Calculated properties

[r2SCAN+rVV10] Ag6AsCl12 in R-3, No. 148: V/N = 23 A^3/atom
[r2SCAN] KMgRhF6 in Imma: V/N = 15 A^3/atom